First-principles data

According to r2SCAN, FrClO4 (space group P42/nmc) has a hole mass (in the ab plane) of 10 m_e and a hole mass (along c) of 18 m_e.
According to r2SCAN, ZrRbCsO₃ (space group C2/c, monoclinic) has an energy above hull of 11 meV/atom, a cohesive energy of 5.26 eV/atom and a density of 4.61 g/cm³.
According to r²SCAN+rVV10, Ca₄AsCl₅ (space group C2/m, monoclinic) has a volume of 27.4 Å³ per atom.
At the r2SCAN level, Ga₂PtRhCa (space group I4̄m2, tetragonal) shows a unscreened plasma energy of free electrons of 4.70 eV, a least unscreened plasma energy over polarisations of 4.26 eV, a lowest plasmon of 13.66 eV, a plasmonic quality −ε1/ε2 at 633 nm of 0.17, a sunlight absorbed by an opaque piece of 40 % and a daylight through a 10 nm film of 26 %.